{"compound": "ordered Hf0.5Ti0.5Al2", "space_group": "F-43m", "system": "Ga substitutional on Al, 1 in 32", "method": "LDA", "D(E) averaged from about 0.4 eV below to about 0.4 eV above EF [states/eV per atom]": 0.441}
{"compound": "Ca2Pd3Si", "space_group": "R-3m", "system": "neutral Pd vacancy, 24-atom cell", "method": "HISS", "D(E) averaged from about 0.4 eV below to about 0.4 eV above EF [states/eV per atom]": 0.212}
{"compound": "IrSn2", "space_group": "Fm-3m", "system": "Ge substitutional on Sn, 6.25% Ge", "method": "PBEsol", "D(E) averaged from about 0.4 eV below to about 0.4 eV above EF [states/eV per atom]": 0.451}
{"compound": "SrIr2GaSn", "space_group": "Cmme", "system": "Sb substitutional on Sn, 1 in 6", "method": "HSE12", "D(E) averaged from about 0.4 eV below to about 0.4 eV above EF [states/eV per atom]": 0.319}
{"compound": "Sc3RuCoAlGa3", "space_group": "P-6", "method": "r²SCAN+rVV10", "D(E) averaged from about 0.4 eV below to about 0.4 eV above EF [states/eV per atom]": 0.539}
{"compound": "ZrNi2Si2", "space_group": "I4/mmm", "system": "Hf substituting for Zr, 1 in 5", "method": "PBEsol", "D(E) averaged from about 0.4 eV below to about 0.4 eV above EF [states/eV per atom]": 0.602}
{"compound": "Pd5SnTe2", "system": "atomically thin sheet", "method": "SOGGA", "D(E) averaged from about 0.4 eV below to about 0.4 eV above EF [states/eV per atom]": 0.459}
{"compound": "Heusler MnCo2Ge", "system": "Cu substitutional on Co, 1 in 16", "method": "r²SCAN+rVV10", "D(E) averaged from about 0.4 eV below to about 0.4 eV above EF [states/eV per atom]": 0.305, "spin polarisation in the vicinity of the Fermi level [%]": 63.28, "net magnetic moment of the simulation cell (spin only) [Bohr magnetons]": 42.03, "maximum site-projected spin moment [Bohr magnetons]": 3.346}
{"compound": "ordered Mo0.5W0.5Pd2", "space_group": "Pmmn", "method": "LDA", "D(E) averaged from about 0.4 eV below to about 0.4 eV above EF [states/eV per atom]": 0.624}
{"compound": "HfCu3", "space_group": "Pmmn", "method": "HSE06", "D(E) averaged from about 0.4 eV below to about 0.4 eV above EF [states/eV per atom]": 0.380}
{"compound": "Nb4GaTe6Se2", "space_group": "Imm2", "system": "neutral Te-on-Se antisite, 26-atom cell", "method": "r2SCAN", "remark": "doubtful: the average over energy may be far from the value at the Fermi level itself, and can even change the other way", "D(E) averaged from about 0.4 eV below to about 0.4 eV above EF [states/eV per atom]": 0.444}
{"compound": "Ti5TaC5", "space_group": "P-1", "system": "neutral Ti vacancy (site 2 of 3), 33-atom cell", "method": "HSE06", "remark": "doubtful: the average over energy may be far from the value at the Fermi level itself, and can even change the other way", "D(E) averaged from about 0.4 eV below to about 0.4 eV above EF [states/eV per atom]": 0.262}
{"compound": "Fe6CoSi", "space_group": "P4/mmm", "method": "PBEsol", "remark": "doubtful: the average over energy may be far from the value at the Fermi level itself, and can even change the other way", "D(E) averaged from about 0.4 eV below to about 0.4 eV above EF [states/eV per atom]": 0.875, "spin polarisation in the vicinity of the Fermi level [%]": -8.38}
{"compound": "FeAuZn", "space_group": "P4/nmm", "system": "Ni substitutional on Fe, 1 in 8", "method": "r2SCAN", "D(E) averaged from about 0.4 eV below to about 0.4 eV above EF [states/eV per atom]": 0.472, "spin polarisation in the vicinity of the Fermi level [%]": -41.63, "net magnetic moment of the simulation cell (spin only) [Bohr magnetons]": 18.72, "maximum site-projected spin moment [Bohr magnetons]": 2.843}
{"compound": "V2Al3", "space_group": "P4/m", "system": "In substitutional on Al (next to 6 Al and 6 V), 1 in 18", "method": "mBEEF", "D(E) averaged from about 0.4 eV below to about 0.4 eV above EF [states/eV per atom]": 0.651}
{"compound": "Ti4WC4N", "space_group": "R-3m", "method": "SG4", "D(E) averaged from about 0.4 eV below to about 0.4 eV above EF [states/eV per atom]": 0.322}